When W2Ti2S7Se in P3m1 (-1.5% biaxial strain in the (0001) plane) is calculated with optB86b-vdW, the N(E) within ~0.4 eV of E_F is 0.282 states/eV per atom.

We ran LDA on Pt5Ni in Amm2 and found that its N(E) within ~0.4 eV of E_F is 1.732 states/eV per atom, its spin polarization around the Fermi energy is -15.08 % and its largest on-site spin moment is 0.615 Bohr magnetons.

When HfRu2Ga in Immm is calculated with PBEsol, the N(E) within ~0.4 eV of E_F is 0.867 states/eV per atom and the highest Gamma-point phonon wavenumber of the calculated cell is 213.6 cm^-1.

We ran WC on MoRu3 in Pm-3m and found that its N(E) within ~0.4 eV of E_F is 0.943 states/eV per atom.

When θ-TaN in P-6m2 is calculated with LDA, the N(E) within ~0.4 eV of E_F is 0.078 states/eV per atom.

Experiment gives CuAl (body-centred orthorhombic) a Young's modulus of 138 GPa. We ran PBEsol on CuAl in Pmma and found that its N(E) within ~0.4 eV of E_F is 0.221 states/eV per atom, its Voigt–Reuss–Hill shear modulus is 52.65 GPa, its VRH-averaged elastic modulus E is 138.9 GPa, its highest Gamma-point phonon wavenumber of the calculated cell is 326.5 cm^-1, its Poisson's ratio (Voigt–Reuss–Hill average) is 0.319 and its isotropic aggregate V_P is 5.850 km/s.

We ran r²SCAN+SOC on rock-salt ScS in Fm-3m and found that its N(E) within ~0.4 eV of E_F is 0.529 states/eV per atom.

We ran r²SCAN+D3(BJ) on TiTa2W3N6 in P3m1 and found that its N(E) within ~0.4 eV of E_F is 0.352 states/eV per atom.

When Mg2CdIr9 in Imm2 is calculated with r2SCAN, the N(E) within ~0.4 eV of E_F is 0.559 states/eV per atom, the highest Gamma-point phonon wavenumber of the calculated cell is 358.6 cm^-1 and the mixing energy relative to MgIr3 and CdIr3 in the Imm2 structure is -4.886 meV atom⁻¹.

When Mn2C in I4/mcm is calculated with r2SCAN, the N(E) within ~0.4 eV of E_F is 0.631 states/eV per atom, the spin polarization around the Fermi energy is 22.17 %, the highest Gamma-point phonon wavenumber of the calculated cell is 406.9 cm^-1 and the largest on-site spin moment is 2.672 Bohr magnetons.

We ran r2SCAN on ZrAgGa in Amm2 and found that its N(E) within ~0.4 eV of E_F is 0.573 states/eV per atom, its polarization-averaged intraband plasma energy is 4.032 eV and its ρ × λ (directional average) is 14.41 10⁻¹⁶ Ω m².

We ran HISS+SOC on BaCaMo4O8 in Amm2 (+2.4% uniaxial strain along [001]) and found that its N(E) within ~0.4 eV of E_F is 0.200 states/eV per atom.

When La3Sc2P4As in Immm is calculated with HSE06, the N(E) within ~0.4 eV of E_F is 0.075 states/eV per atom and the mixing energy relative to La5P4As and Sc5P4As in the Immm structure is 127.6 meV atom⁻¹.

When TiV2Rh9 in P-3m1 is calculated with optB86b-vdW, the N(E) within ~0.4 eV of E_F is 0.737 states/eV per atom.

When ordered Ga2.5Al0.5N2P in P3m1 is calculated with LDA, the N(E) within ~0.4 eV of E_F is 0.066 states/eV per atom.

We ran LDA (VWN) on NiPtSb2 in P-3m1 and found that its N(E) within ~0.4 eV of E_F is 0.539 states/eV per atom.

We ran SOGGA11 on FeRu2Co3Ga6 in C2/m and found that its N(E) within ~0.4 eV of E_F is 0.928 states/eV per atom and its mixing energy relative to FeCoGa2 and RuCoGa2 in the P4/mmm structure is 2.914 meV atom⁻¹.

When ordered Ga2.5Al0.5NSb2 in P3m1 is calculated with PBEsol, the N(E) within ~0.4 eV of E_F is 0.162 states/eV per atom.

When Hf3Zr3As3P2N in Cm is calculated with r2SCAN, the N(E) within ~0.4 eV of E_F is 0.176 states/eV per atom, the highest Gamma-point phonon wavenumber of the calculated cell is 415.8 cm^-1 and the mixing energy relative to HfZrAsP and HfZrAsN in the R3m structure is 44.51 meV atom⁻¹.

We ran LDA on MnFe7N2 in I4/mmm and found that its N(E) within ~0.4 eV of E_F is 0.956 states/eV per atom, its spin polarization around the Fermi energy is -46.72 % and its largest on-site spin moment is 3.021 Bohr magnetons.

We ran r²SCAN+rVV10 on SrNi2Al9 in P6/mmm and found that its N(E) within ~0.4 eV of E_F is 0.325 states/eV per atom.

When ordered Ba0.5Sr0.5Au2AgZn2 in C2/m is calculated with BEEF-vdW, the N(E) within ~0.4 eV of E_F is 0.376 states/eV per atom.

We ran rVV10 on W2SnMoS8 in P3m1 and found that its N(E) within ~0.4 eV of E_F is 0.086 states/eV per atom, its Voigt–Reuss–Hill shear modulus is 22.23 GPa, its VRH-averaged elastic modulus E is 58.69 GPa, its c11 is 188.5 GPa, its c12 is 55.66 GPa and its c13 is 12.85 GPa.

When Hf6W3Pd2Au in Cmmm is calculated with WC, the N(E) within ~0.4 eV of E_F is 0.726 states/eV per atom.